Simulation summary

Ta(CH3O)5 + N2H4 → Ta(NH2NH)(CH3O)4 + CH3OH (gas-phase protonolysis)
functional: PW6B95-D3(BJ)//ωB97X-D3(BJ)
remark: the same calculation in ωB97M-V missed its lab check on activation energies; the saddle lies below the separated products
Δ‡H at 298 K (singlet PES, referenced to separated reactants): 11.9 kJ/mol

the gas-phase protolysis Ga(C2H5)F2 + HF → GaF3 + C2H6
functional: PBE0-D3(BJ)//ωB97X-D3(BJ)
remark: the same calculation in ωB97M-V missed its lab check on activation energies
Δ‡H at 298 K (singlet PES, referenced to separated reactants): 40.7 kJ/mol